Calculations on GaN:Be,Hf (12.5 and 12.5 cat%, respectively), layered hexagonal structure with the layers fixed flat (cell and ions relaxed to zero stress, single Ga36Be6Hf6N48 SQS cell) with r2SCAN (remark: not checked against measurements) yield a lattice constant a of 3.305 Å and a lattice constant c of 4.773 Å. With r2SCAN, we obtain for layered hexagonal (held flat) AlN with Mg on 12.5% of the cation sites and Zr on 12.5% of the cation sites, with the dopants confined to every second basal plane (no external stress, supercell composition Al36Mg6Zr6N48) (remark: not checked against measurements) a lattice constant a of 3.392 Å and a lattice constant c of 4.279 Å. With r2SCAN+rVV10, we obtain for a (111)-oriented CaTiO3/CaHfO3 perovskite superlattice (P21/c structure, 3/1 cation layers per period, no external stress, a ≤ b ≤ c in pseudocubic notation) (remark: not checked against measurements) a lattice constant a of 3.845 Å, a lattice constant b of 3.858 Å, a lattice constant c of 3.858 Å, a volume per formula unit of 57.20 Å³, a mean bond angle at the anions that join octahedra of 151.9 degrees and a largest deviation of a cell angle from 90° of 1.2 degrees. Calculations on wurtzite GaN with Be on 12.5% of the cation sites and Ge on 12.5% of the cation sites (stress-free, one quasi-random Ga36Be6Ge6N48 cell) with HSE06 (remark: not checked against measurements) yield a lattice constant a of 3.135 Å and a lattice constant c of 5.097 Å. Calculations on polar o-HfO2 with 12.5% of the cations replaced by La, placed by filling adjacent cation planes normal to its b axis in turn, and 3.12% of the O sites vacant for compensation (no external stress, supercell composition Hf28La4O62) with r2SCAN (remark: not checked against measurements) yield a lattice constant a of 5.290 Å, a lattice constant b of 5.122 Å and a lattice constant c of 5.138 Å. With LDA, we obtain for Ba-site co-substituted BaTiO3 perovskite (1 Bi + 1 Li, 8-f.u. cell) (most stable configuration found, fully relaxed, P4mm symmetry, pseudocubic a ≤ b ≤ c) (remark: not checked against measurements) a lattice constant a of 3.901 Å, a lattice constant b of 3.901 Å, a lattice constant c of 4.013 Å, a volume per formula unit of 61.07 Å³ and a mean bond angle at the anions that join octahedra of 171.7 degrees. Calculations on cubic gallium(III) antimonide in F-43m (P = 4 GPa, hydrostatic and constant) with PBEsol yield a lattice constant a of 5.980 Å. Measurements on GaSb (F-43m) at ambient pressure find a = 6.096 Å (300 K). With r2SCAN, we obtain for zinc blende ZnO with Li on 16.7% of the cation sites and In on 16.7% of the cation sites (stress-free, one quasi-random Zn32Li8In8O48 cell) (remark: not checked against measurements) a lattice constant a of 4.598 Å. With r2SCAN, we obtain for ZrO2 (Pca2₁) doped with Sn at 6.25% of the cation sublattice ((111) film, 0% biaxial strain, one Zr30Sn2O64 SQS) (remark: not checked against measurements) a lattice constant a of 5.300 Å, a lattice constant b of 5.063 Å and a lattice constant c of 5.095 Å. Calculations on polar o-ZrO2 with 12.5% of the cations replaced by Sc and 3.12% of the O sites left vacant as compensation ((111) film, 0% biaxial strain, one Zr28Sc4O62 SQS) with LDA (remark: not checked against measurements; the polar phase is strongly distorted) yield a lattice constant a of 5.155 Å, a lattice constant b of 5.025 Å and a lattice constant c of 5.051 Å. Calculations on polar Pca2₁ Hf0.5Zr0.5O2 with cation-site fractions of 12.5% La and 6.25% Mo (cell and ions relaxed to zero stress, single Hf13Zr13La4Mo2O64 SQS cell) with r2SCAN+rVV10 (remark: not checked against measurements) yield a lattice constant a of 5.339 Å, a lattice constant b of 5.125 Å and a lattice constant c of 5.143 Å. With r2SCAN+rVV10, we obtain for AlN:Ca,Ti (8.33 and 8.33 cat%, respectively), layered hexagonal structure with the layers fixed flat (on a wurtzite-phase (0001) template at 0% epitaxial strain, single quasirandom Al40Ca4Ti4N48 supercell) (remark: not checked against measurements) a lattice constant a of 3.180 Å and a lattice constant c of 4.472 Å. Calculations on Ca+Sn co-substituted rocksalt AlN (cation-site fractions: 12.5% Ca, 12.5% Sn) (cell and ions relaxed to zero stress, single Al36Ca6Sn6N48 SQS cell) with LDA (remark: not checked against measurements) yield a lattice constant a of 4.205 Å. Calculations on layered hexagonal ZnO alloyed with Mn (16.7% of the cation sublattice), flat layers imposed (cell and ions relaxed to zero stress, single Zn40Mn8O48 SQS cell) with r2SCAN+rVV10 (remark: not checked against measurements) yield a lattice constant a of 3.443 Å and a lattice constant c of 4.446 Å. Calculations on CaTiO3 (perovskite, 8 f.u.) with Nd-for-Ca substitution (×2) and Ca vacancy (×1) (lowest-energy configuration found, zero stress, Pmm2, pseudocubic axes a ≤ b ≤ c) with r2SCAN+rVV10 (remark: not checked against measurements) yield a lattice constant a of 3.808 Å, a lattice constant b of 3.818 Å, a lattice constant c of 3.861 Å and a volume per formula unit of 56.15 Å³. With LDA, we obtain for a perovskite (CaTiO3)_8 cell with 1 Ca missing and W occupying 1 of the Ti positions (lowest-energy config. found, stress = 0, SG P1, pseudocubic a ≤ b ≤ c) (remark: not checked against measurements) a lattice constant a of 3.765 Å, a lattice constant b of 3.772 Å, a lattice constant c of 3.772 Å and a volume per formula unit of 53.55 Å³. Calculations on Al0.75Sc0.25N:Mg,Hf (8.33 and 8.33 cat%, respectively), layered hexagonal structure with the layers fixed flat (cell and ions relaxed to zero stress, single Al28Sc12Hf4Mg4N48 SQS cell) with LDA (remark: not checked against measurements) yield a lattice constant a of 3.433 Å and a lattice constant c of 4.271 Å. Calculations on AlN:Mg,W (6.25 and 2.08 cat%, respectively), layered hexagonal structure with the layers fixed flat (cell and ions relaxed to zero stress, single Al44Mg3WN48 SQS cell) with r2SCAN (remark: not checked against measurements) yield a lattice constant a of 3.314 Å and a lattice constant c of 4.163 Å. Calculations on layered hexagonal AlN (layers constrained to be planar) doped with 18.8% Mg on the cation sublattice and charge-compensated by 6.25% vacancies on the N sublattice (cell and ions relaxed to zero stress, single Al39Mg9N45 SQS cell) with r2SCAN (remark: not checked against measurements) yield a lattice constant a of 3.358 Å and a lattice constant c of 4.172 Å. Calculations on GaN:Mg,Ta (4.17 and 2.08 cat%, respectively), layered hexagonal structure with the layers fixed flat (cell and ions relaxed to zero stress, single Ga45Mg2TaN48 SQS cell) with r2SCAN+rVV10 (remark: not checked against measurements) yield a lattice constant a of 3.317 Å and a lattice constant c of 4.686 Å. Calculations on layered hexagonal (held flat) ZnO with Co on 4.17% of the cation sites (stress-free, one quasi-random Zn46Co2O48 cell) with PBEsol (remark: not checked against measurements) yield a lattice constant a of 3.409 Å and a lattice constant c of 4.482 Å. With LDA, we obtain for Pca2₁ HfO2 with 6.25% Y on cation sites and 3.12% H on anion sites (cell and ions relaxed to zero stress, single Hf30Y2O62H2 SQS cell) (remark: not checked against measurements) a lattice constant a of 5.189 Å, a lattice constant b of 4.991 Å and a lattice constant c of 5.018 Å. With r2SCAN+rVV10, we obtain for zinc-blende-type BeO alloyed with Mg at a cation fraction of 41.7% (cell and ions relaxed to zero stress, single Be28Mg20O48 SQS cell) (remark: not checked against measurements) a lattice constant a of 4.110 Å. Calculations on rock salt AlN with Sr on 12.5% of the cation sites and Hf on 12.5% of the cation sites (stress-free, one quasi-random Al36Sr6Hf6N48 cell) with r2SCAN+rVV10 (remark: not checked against measurements) yield a lattice constant a of 4.354 Å.